At the r2SCAN+D3(BJ) level, a neutral Na monovacancy (V<sub>Na</sub>) in sodium peroxide (space group Cmce) (32-atom cell, O-rich growth conditions) shows an energy of formation of 0.61 eV.
According to HSE06, neutral interstitial H (H<sub>i</sub>) in MgZr<sub>9</sub>In<sub>2</sub> (space group P4/mmm) (24-site supercell, all Δμ = 0 relative to the elemental phases) (remark: doubtful: it includes the strain energy of another functional's geometry) has an energy of formation of -1.01 eV.
According to OFR2, neutral interstitial H (H<sub>i</sub>) in Sr<sub>2</sub>NiAuN (space group P4/mmm) (30-site supercell, all Δμ = 0 relative to the elemental phases) (remark: doubtful: it includes the strain energy of another functional's geometry) has an energy of formation of -0.03 eV.
At the HSE06 level, a neutral Sb monovacancy (V<sub>Sb</sub>) (next to 6 Hf) in Hf<sub>3</sub>ZrSb<sub>2</sub>As<sub>2</sub> (space group P3m1) (32-site supercell, all Δμ = 0 relative to the elemental phases) (remark: doubtful: it includes the strain energy of another functional's geometry) shows an energy of formation of 3.98 eV.